Calculated properties

| formula | system | method | remark | thermodynamic energy threshold E$_{thr}$ at 0 K [eV] |
|---|---|---|---|---|
| the gas-phase dissociative ionization e⁻ + TaO(NH2)2 → Ta(NH2)2⁺ + O + 2 e⁻ | - | r2SCAN-D4//ωB97X-D3(BJ) | not checked against measurements; a ground state's spin is unsure | 14.71 |
| RuH$_2$(CO)⁻ formation from gaseous RuH$_2$(CO)$_2$ by electron-induced dipolar dissociation with loss of CO⁺ | - | ωB97M-V//ωB97X-D3(BJ) | not checked against measurements | 14.79 |
| the gas-phase dissociative electron attachment e⁻ + Ni(CO)3(PF3) → Ni(CO)2(PF3)⁻ + CO | - | B2GP-PLYP-D3(BJ)//ωB97X-D3(BJ) | not checked against measurements | 0.46 |
| gas-phase dissociative ionization e⁻ + RuMeCl3 → RuMeCl2 + Cl⁺ + 2 e⁻ | - | PBE0-D3(BJ)//ωB97X-D3(BJ) | not checked against measurements; a ground state's spin is unsure | 15.50 |
| gas-phase EI fragmentation pathway W(CO)$_4$(PH$_3$) + e⁻ → [W(CO)$_4$]⁺ + PH$_3$ + 2e⁻ | - | ωB97M-V//ωB97X-D3(BJ) | not checked against measurements; far from the other functionals | 9.40 |
| gas-phase CO⁺ formation via e⁻ + Pt(CO)$_3$(NH$_3$) → Pt(CO)$_2$(NH$_3$) + CO⁺ + 2e⁻ | - | ωB97M-V//ωB97X-D3(BJ) | not checked against measurements | 14.88 |
| the gas-phase dissociative electron attachment e⁻ + Ta(OEt)3 → Ta(OEt)2 + OEt⁻ | - | r2SCAN-D4//ωB97X-D3(BJ) | not checked against measurements; a ground state's spin is unsure | 3.12 |
| electron-induced loss of a singly charged hydrogen cation from gas-phase C$_6$HF$_5$ leaving neutral C$_6$F$_5$ and 2 free electrons | parent molecule: pentafluorobenzene | B2GP-PLYP-D3(BJ)//ωB97X-D3(BJ) | this method's mean absolute error is over its lab check's limit | 18.64 |
| gas-phase ion-pair formation e⁻ + HfMe3 → HfMe2⁺ + CH3⁻ + e⁻ | - | CCSD(T)//ωB97X-D3(BJ) | not checked against measurements | 9.47 |
| gas-phase dissociative ionization e⁻ + SnMe3(OiPr) → SnMe3 + OiPr⁺ (rearranged) + 2 e⁻ | - | PBE0-D3(BJ)//ωB97X-D3(BJ) | not checked against measurements | 9.04 |
| gas-phase dissociative ionization e⁻ + SiMe2(tBu) → SiMe2⁺ + tBu + 2 e⁻ | - | B2GP-PLYP-D3(BJ)//ωB97X-D3(BJ) | not checked against measurements | 9.95 |
| gas-phase dissociative ionization e⁻ + ZnEt2(OMe2) → ZnEt2⁺ + Me2O + 2 e⁻ | - | ωB97M-V//ωB97X-D3(BJ) | not checked against measurements | 8.49 |
| gas-phase dissociative ionization e⁻ + Zr(SiMe3)Cl3 → ZrCl3⁺ + SiMe3 + 2 e⁻ | - | B2GP-PLYP-D3(BJ)//ωB97X-D3(BJ) | not checked against measurements | 10.36 |
| the gas-phase dissociative ionization e⁻ + SiH3Et → SiH2Et + H⁺ + 2 e⁻ | - | r2SCAN-D4//ωB97X-D3(BJ) | not checked against measurements | 17.34 |
| the gas-phase dissociative ionization e⁻ + WSCl4 → WSCl3 + Cl⁺ + 2 e⁻ | - | B2GP-PLYP-D3(BJ)//ωB97X-D3(BJ) | not checked against measurements | 15.99 |
| electron-impact ion-pair formation of Pb⁺ and Cl⁻ from gas-phase PbCl | - | B2GP-PLYP-D3(BJ)//ωB97X-D3(BJ) | not checked against measurements | 6.72 |